Calculated properties

Compound & Space group & System & Theory & e²qQ/h for ⁶⁹Ga [MHz] & Voronoi atomic spin population ρ [electrons] \\
\hline
gallium nitride (GaN) & - & Fe–H complex ($\mathrm{Fe_{Ga}}$–$\mathrm{H_{i}}$), charge +1, spin 5/2, about C3v symmetry, nucleus: Ga with 4 N at 1.93 to 2.08 Å, 4.29 Å from the atom with the most spin & DD-PBE0 on HSE06 geometries & 30.9 & 0.020 \\
IGZO (InGaZnO$_{4}$) & P2/m & Li–N complex ($\mathrm{Li_{Zn}}$–$\mathrm{N_{O}}$), Ga and Zn ordered in rows, charge -1, spin 1/2, on the O site with 2 Ga and 2 Zn at a mean 2.03 Å, about Cs symmetry, nucleus: Ga with 4 O at 1.88 to 2.09 Å and 1 N at 1.90 Å, 1.9 Å from the atom with the most spin, mean of 2 alike & r2SCAN on HSE06 geometries & -21.6 & -0.009 \\